[r2SCAN on HSE06 geometries] monoclinic ZrO2 (P21/c), Al on Zr's site, charge 0, spin 1/2, about C1 symmetry, nucleus: Zr with 7 O at 2.04 to 2.30 Å, 4.77 Å from the atom with the most spin (remark: a lower, rearranged state exists; the isotropic part is numerically unsure by about 3 MHz; the isotropic part lacks core polarization; in a test radical the isotropic part was over 25% off the all-electron value): isotropic component of the ⁹¹Zr hyperfine tensor = -0.11 MHz